Simulation summary

| crystal | symmetry | case | functional | plasma energy of the free electrons [eV] |
|---|---|---|---|---|
| Ti3SiN2 | P63/mmc | - | r2SCAN, from the optical spectrum | 3.18 |
| ordered Ta₀.₅Nb₀.₅C | R3̄m | wavelength: 555, thickness: 200 | PBEsol, from the optical spectrum | 7.28 |
| Ni2Zn2Ge | P-3m1 | - | r2SCAN, from the optical spectrum | 6.16 |
| BiSc₄S₂ | Cmcm | - | r2SCAN, from the optical spectrum | 2.10 |
| MnFeGa2 | I4/mmm | - | r2SCAN+rVV10, from the optical spectrum | 3.31 |
| Sc4TiN5 | I4/mmm | - | r2SCAN, from the optical spectrum | 3.55 |
| Fe6Al2C | P4/mmm | - | r2SCAN, from the optical spectrum | 2.58 |
| Mn₃Hf | P3m1 | - | r2SCAN, from the optical spectrum | 0.89 |
| Zr₂Y₃N₄ | P3̄m1 | - | r2SCAN, from the optical spectrum | 3.14 |
| Bi₂SnIn₂ | C2/m | - | r2SCAN+rVV10, from the optical spectrum | 8.31 |
| Al₃BaSi | I4mm | - | r2SCAN, from the optical spectrum | 4.29 |
| Y₅Si₃C | P6₃/mcm | - | r2SCAN, from the optical spectrum | 1.95 |
| La4Zn2O | Fd-3m | - | r2SCAN, from the optical spectrum | 1.11 |
| NbInS₂ | P6̄m2 | - | r2SCAN+rVV10, from the optical spectrum | 2.18 |
| Pd₃Li₄ | I4/mmm | - | r2SCAN, from the optical spectrum | 6.71 |
| YZr3Ir2 | Pmc21 | - | r2SCAN, from the optical spectrum | 2.68 |